First-principles data

compound & space group & system & theory & remark & result \\
\hline
palladium selenide (Pd₃Se₂) & R32 & (101̄1) surface plane & DFT (r2SCAN) & on (10−11), next to Pd & r2SCAN H₂O* dissociation barrier 1.78 eV; H₂O dissociation barrier starting from the gas-phase molecule at the r2SCAN level 1.39 eV; dissociative chemisorption energy of H₂O with fragments on neighbouring sites at the r²SCAN level 1.33 eV; H₂O dissociation TS energy (r2SCAN) 1.386 eV \\
Nb-W-Mo compound Nb₂WMo₂ & Cmcm & (010) surface plane & DFT (r2SCAN) & on (010), nearest to Mo and Nb & r2SCAN H₂O* dissociation barrier 0.29 eV; dissociative chemisorption energy of H₂O with fragments on neighbouring sites at the r²SCAN level -2.83 eV; H₂O dissociation TS energy (r2SCAN) -0.367 eV \\